Calculated properties

CaPt3PdB [P6/mmm], Sr on the Ca site (18-fold site), dopant: Sr, 25%; r2SCAN+SOC; density of states within about 0.4 eV of the Fermi energy: 0.439 states/eV per atom
TlCr5Se8 [C2/m], neutral Se vacancy (site 4 of 4), 28-atom cell, from the pure elements; MACE-MPA-0 (machine-learned potential); E_form: 1.94 eV
VCrFe2 [F-43m], W on the Cr site, 1/8 substitution; DFT-PBEsol; a: 5.659 Å; doped-site bond distance d_avg, averaged over the 8 nearest neighbours: 2.503 Å; volume change per atom: 1.444 %
Na6CrFeSi2C2O14 [Pm]; DFT-HSE06 (remark: not the ground state; doubtful: it includes the strain energy of another functional's geometry); alloy formation enthalpy from the P21/m parent compounds Na3CrSiCO7 and Na3FeSiCO7: 0.635 meV atom⁻¹
VSe [Pnma]; MS-B86bl; R at 589 nm: 46.82 %; optical constant n at 589 nm: 3.357; k at 589 nm: 2.503; optical constant n at 193 nm: 1.753; k at 193 nm: 2.330
Co4CdSi3 [R3]; DFT-r2SCAN; calculated Eg: 0.00 eV
TiC2O6 [P21/c], Zr on the Ti site, 1/4 substitution; DD-RSH-CAM; calculated widest DOS gap near the Fermi level EF: 5.582 eV; calculated gap between the highest occupied and lowest unoccupied levels: 5.582 eV
LaPt3Al2 [Cmcm], (110) surface, 12.7 Å film; SCAN+rVV10; calculated Eg: 0.00 eV
In6NP3As2 [Pm], Sn substituting for In (site 2 of 6), 1 in 12; r2SCAN+rVV10; ΔE_sub: 0.53 eV
HgZn4S2Te3 [Cm], (010) face, slab thickness = 8.3 Å; DFT-PBEsol; ionization energy: 5.36 eV
Sc3CoAu2 [P4/mmm], neutral Au-on-Sc antisite defect (14-fold site), 24 atoms per supercell; BEEF-vdW; density of states within about 0.4 eV of the Fermi energy: 0.663 states/eV per atom; spin polarisation near the Fermi level: 5.24 %; net μ_spin per cell: 1.942 μ_B; largest on-site spin moment: 0.896 μ_B
Tl2ZrCl4Br2 [C2/m]; PBE0; calculated widest DOS gap near the Fermi level EF: 4.881 eV; calculated gap between the highest occupied and lowest unoccupied levels: 4.881 eV
CsCl-type RhIn [Pm-3m], Si substituting for In, 1 in 16; DFT-r2SCAN; ΔE_sub: 0.21 eV
Tl2O [R-3m], neutral Tl-site vacancy (site 2 of 2), O-rich limit, 24-atom supercell; SevenNet-0 (machine-learned potential) (remark: doubtful: it includes the strain energy of another functional's geometry); E_form: -0.35 eV
MgScCu2 [P63/mmc], (10-10) surface, 7.6 Å film; r2SCAN+rVV10; density of states within about 0.2 eV of the Fermi energy: 0.662 states/eV per atom
Ca4Sb2N, slab cut parallel to the (100) plane, ~10 Å thick, indexed on the ordered crystal's axes; DFT-r2SCAN; E_vac − EF: 4.09 eV
Ti4NiAg [P4/mmm]; MACE-MPA-0 (machine-learned potential); bulk elastic modulus: 135 GPa
La8Rh3Co [R-3m], Zr on the La site (next to 3 Rh), 1/16 substitution; r2SCAN-L; density of states within about 0.4 eV of the Fermi energy: 1.039 states/eV per atom
Sc2Sb [P4/nmm], (101) face, slab thickness = 14.7 Å; HISS+SOC; E_vac − EF: 2.73 eV
AgNi2IO6 [R3]; PBEsol+DMFT; largest lasting magnetic moment of any d shell in the paramagnetic regime: 1.664 μ_B; max. d-shell μ_inst: 1.798 μ_B
SrPdZnSn2 [P4/nmm], (100) face, slab thickness = 9.1 Å; rev-vdW-DF2 (remark: doubtful); density of states within about 0.2 eV of the Fermi energy: 0.588 states/eV per atom
Y3SnGe3 [Cmcm]; SG4; formation enthalpy: -0.92 eV per atom
CuPtSb [Cmce], (001) face, slab thickness = 12.9 Å; DFT-r2SCAN; E_vac − EF: 4.74 eV
Zr2TiPd4Sb4 [I-42m]; SCAN; calculated Eg: 0.70 eV
CoPt3Ni4 [P4/mmm]; v2-sregTM; density of states within about 0.4 eV of the Fermi energy: 1.204 states/eV per atom; spin polarisation near the Fermi level: -53.74 %; largest on-site spin moment: 1.903 μ_B
V2MnCo9 [P4/mmm], neutral Mn-on-Co antisite defect (site 1 of 4), 48 atoms per supercell; DFT-r2SCAN (remark: doubtful); density of states within about 0.4 eV of the Fermi energy: 0.794 states/eV per atom; spin polarisation near the Fermi level: -64.26 %; net μ_spin per cell: 54.42 μ_B; largest on-site spin moment: 3.565 μ_B
gamma-Nb4N3 [I4/mmm], Zn substituting for Nb (5-fold site), 1 in 20; optB88-vdW; density of states within about 0.4 eV of the Fermi energy: 0.409 states/eV per atom
Zr2AuAl2 [P4/mbm], Pd on the Au site, 1/8 substitution; DFT-PBEsol; ΔE_sub: -0.21 eV
NiSn4Sb5 [Fmmm]; DFT-r2SCAN; volume: 26.9 Å3/atom
MgPb2SSe2 [Imm2], (010) face, slab thickness = 5.9 Å; DFT-PBEsol; surface energy: 0.17 J m⁻²
VGeO4 [I41md], (110) surface, 4.4 Å film; DFT-HSE06; net magnetic moment μ: 0.17 μ_B/atom
TaWGe [P31m], Mo substituting for Ta, 1 in 9; DFT-HSE06; ΔE_sub: 1.08 eV